{"formula": "Ta4Cr", "sg": "I4/m", "xc": "DFT (r2SCAN)", "16 component of the elastic stiffness tensor in Voigt notation [GPa]": 11.3}
{"formula": "Sc6CO5", "sg": "C2/m", "xc": "DFT (r2SCAN)", "11 component of the elastic stiffness tensor in Voigt notation [GPa]": 350, "12 component of the elastic stiffness tensor in Voigt notation [GPa]": 97.6, "13 component of the elastic stiffness tensor in Voigt notation [GPa]": 106, "22 component of the elastic stiffness tensor in Voigt notation [GPa]": 347, "23 component of the elastic stiffness tensor in Voigt notation [GPa]": 108, "33 component of the elastic stiffness tensor in Voigt notation [GPa]": 337}